Calculations on orthorhombic YSc₃InN₅ (space group Imm2, #44) with MACE-MPA-0 (machine-learned potential) yield a wavenumber of the lowest-lying optical phonon at the Brillouin zone centre (negative if imaginary) of 109.5 1/cm. Calculations on a neutral Si-site vacancy (V_{Si}) (site 3 of 5) in orthorhombic CSi₇ (space group Amm2, #38) (supercell size: 32 atoms, chemical potential limit: Si-rich) with PET-OMat-S (machine-learned potential) yield a formation energy E_f of 2.1 eV.